Calculated properties

According to r2SCAN, MgAuZn$_2$ in Fm-3m has an E$_{form}$ of -0.23 eV atom⁻¹.